With HSEsol, we obtain for Ba$_2$TiSnO$_6$ in P4mm (+1% biaxial strain in the (001) plane, other dimensions held) a calculated smallest direct gap of 4.051 eV.